Computed values

polar Pca2₁ phase of ZrO<sub>2</sub> with 6.25 cat.% Sr and compensating vacancies on 3.12% of O sites, (111) film at 0% biaxial strain, one quasi-random Zr30Sr2O62 cell, single domain, axis 1 the long one and 3 along the polarization as counted from fluorite by DFT (PBEsol) (remark: not checked against measurements) → elastic constant C11 327 GPa, elastic constant C22 328 GPa, elastic constant C33 332 GPa, elastic constant C23 113 GPa, elastic constant C13 108 GPa, elastic constant C12 133 GPa
Sc-substituted wurtzite GaN (45.8% cation-site substitution), stress-free, one quasi-random Ga26Sc22N48 cell, single domain by HSE06 hybrid DFT (remark: not checked against measurements) → elastic constant C11 276 GPa, elastic constant C12 141 GPa, elastic constant C13 127 GPa, elastic constant C33 190 GPa, elastic constant C44 81 GPa
w-Al<sub>0.75</sub>Sc<sub>0.25</sub>N with 6.25% Si and 2.08% compensating vacancies on the cation sublattice, (0001) film at -1% biaxial strain, one quasi-random Al32Sc12Si3N48 cell, single domain by DFT (PBEsol) (remark: not checked against measurements) → elastic constant C11 314 GPa, elastic constant C12 150 GPa, elastic constant C13 118 GPa, elastic constant C33 241 GPa, elastic constant C44 87 GPa
Pca21-phase ZrO<sub>2</sub> in which Ce fills adjacent cation planes normal to b in turn, on 6.25% of the cation sites, stress-free, Zr30Ce2O64 cell, single domain, axis 1 the long one and 3 along the polarization as counted from fluorite by DFT-LDA (remark: not checked against measurements) → elastic constant C11 390 GPa, elastic constant C22 387 GPa, elastic constant C33 363 GPa, elastic constant C23 134 GPa, elastic constant C13 130 GPa, elastic constant C12 165 GPa